Computed values

When In2Al3As4Sb [R3m] is calculated with GGA-PBEsol, the shear modulus (Hill average) is 31.00 GPa, the Young's modulus (Hill average) is 79.45 GPa, the elastic constant C11 is 107.5 GPa, the elastic constant C12 is 39.41 GPa and the elastic constant C13 is 33.63 GPa.
We ran MACE-MPA-0 (machine-learned potential) on trigonal Y3C2I [No. 164] and found that its shear modulus (Hill average) is 41.98 GPa, its Young's modulus (Hill average) is 106.9 GPa, its elastic constant C11 is 172.3 GPa, its elastic constant C12 is 61.22 GPa, its elastic constant C13 is 34.10 GPa and its elastic constant C33 is 120.7 GPa.
We ran PET-OMat-S (machine-learned potential) on Fe2SnSi [P-6m2] and found that its shear modulus (Hill average) is 58.15 GPa, its Young's modulus (Hill average) is 151.9 GPa, its elastic constant C11 is 215.5 GPa, its elastic constant C12 is 121.7 GPa, its elastic constant C13 is 67.21 GPa and its elastic constant C33 is 236.9 GPa.
When Hf2NbZr3C3N3 [P31m] is calculated with SevenNet-l3i5 (machine-learned potential), the shear modulus (Hill average) is 128.8 GPa, the Young's modulus (Hill average) is 330.8 GPa, the highest zone-centre vibration of the computed cell is 771.2 cm⁻¹ and the energy of mixing from HfZrCN and NbZrCN in the P3m1 structure is -10.70 meV/atom.